Simulation summary

* PbMgSn2S4 (Cmmm), on the lattice of PbMgSn2Se4: HSE06 computed bandgap energy 0.19 eV
* Y2Cr2C3 (C2/m, no. 12), -1% biaxial strain in the (001) plane: r²SCAN+rVV10+SOC computed bandgap energy 0.00 eV
* ordered Fe2Si1.5Ge1.5 (C222, no. 21): PBEsol (remark: doubtful: the gap is so narrow that the bands may be crossed or inverted) computed direct gap E_g,dir 0.115 eV
* Sr3Mg2P4 (C2/m), -1% biaxial strain in the (100) plane: vdW-DF2 elastic strain energy 1.776 meV per atom, mean biaxial stress (tension positive) -1.076 GPa
* ordered Ge0.5Si3.5C (Imm2, no. 44), +0.75% shear strain between [010] and [001]: PET-OMat-S (machine-learned potential) elastic strain energy 0.254 meV per atom, shear stress 0.701 GPa
* Lu6P2SbAs3 (Cm): r²SCAN+D3(BJ)-ATM electronic density of states near the Fermi level (within about 0.4 eV) 0.117 states/eV per atom
* Pb2HgSnTe4 (R3m, no. 160): PET-OMAD-S (machine-learned potential) E_f -0.27 eV atom⁻¹
* Nb4Al3 (I4/mmm, no. 139), +3% biaxial strain in the (001) plane: PBEsol electronic density of states near the Fermi level (within about 0.2 eV) 0.951 states/eV per atom, elastic strain energy 23.23 meV per atom, mean biaxial stress (tension positive) 7.385 GPa
* Sn2CdO3 (Pmn2_1, no. 31): rev-vdW-DF2 conduction-band effective mass 0.35 m_e
* KSc2I6 (P-31m, no. 162): r2SCAN electronic density of states near the Fermi level (within about 0.2 eV) 1.235 states/eV per atom
* fergusonite yttrium orthoniobate: HSE06 conduction-band effective mass 1.28 m_e
* Mn4Pd4Pt5 (I4/m, no. 87): PBEsol+DMFT largest local d moment surviving at long times in the paramagnet 3.924 Bohr magnetons, maximum equal-time d-shell moment 4.030 Bohr magnetons
* silver metasilicate (P2_12_12_1, no. 19), +1.6% uniaxial strain along [010], other dimensions held: r²SCANh computed bandgap energy 1.80 eV
* TiZnAl (P6_3/mmc, no. 194), +2% uniaxial strain along [1-100]: MACE-MPA-0 (machine-learned potential) mean atomic volume 15.5 A^3/atom
* Cd6HgTe7 (R3m): PET-OMAD-S+D3(BJ) (machine-learned potential) E_f -0.24 eV atom⁻¹
* CsO2Cl (Cmcm, no. 63), +3% biaxial strain in the (100) plane: HSE06 computed bandgap energy 4.42 eV
* AuPTe (Cm, no. 8), -1.2% uniaxial strain along [010]: PET-OMat-S (machine-learned potential) (remark: doubtful: it relaxed to a cell whose proportions differ from the given one's by over 8%) mean atomic volume 24.5 A^3/atom
* C4H10Cl2N6O4Zn (P2_1/c, no. 14), at 4 GPa: r2SCAN computed bandgap energy 4.96 eV
* SrSnF6 (R-3): GAM E_f -3.16 eV atom⁻¹
* Ca2TeF2 (P-3m1, no. 164), -1.5% biaxial strain in the (11-20) plane, other dimensions held: r2SCAN (remark: doubtful) directionally averaged hole effective mass (harmonic mean) 0.621 m_e
* Mg5Ag6Al (Immm, no. 71): PET-MAD-S 1.6 (machine-learned potential) (remark: without LO-TO splitting) ω_max(Γ) 256 cm⁻¹
* Ca2AuO2I (R-3m, no. 166), -0.75% biaxial strain in the (10-10) plane: HSE06 computed direct gap E_g,dir 3.764 eV, median optical transition energy 7.887 eV
* Hf2ZnNi3Al2 (P3m1): PBEsol electronic density of states near the Fermi level (within about 0.2 eV) 0.502 states/eV per atom
* RbInBiH (P3m1, no. 156): MACE-MPA-0 (machine-learned potential) E_f -0.23 eV atom⁻¹
* Lu2Co3NiSi4 (Ibam, no. 72), Ibam order with 25% unlike pairs: PET-OMat-S (machine-learned potential) relative energy E_rel (reference: C222 ordering) -3.369 meV per atom
* HgZn4S2Te3 (Cm): HSE06 computed bandgap energy 1.49 eV
* NO (P21/c): rev-vdW-DF2 conduction-band effective mass 2.90 m_e
* vanadium(IV) telluride (P6_3mc, no. 186), at 0.5 GPa: LDA (remark: doubtful) maximum local spin moment 0.000 Bohr magnetons
* Ba6SiGeO2 (P4/mmm, no. 123): HSE06 compression modulus 42 GPa
* SrZnGeSe4 (Ama2, no. 40): PBEsol computed direct gap E_g,dir 1.505 eV
* VSn3Se8 (P-3m1, no. 164), -1.5% biaxial strain in the (0001) plane: HSE06+D3(BJ) maximum local spin moment 1.444 Bohr magnetons
* KCoO2 (P63/mmc): AM05 compression modulus 138 GPa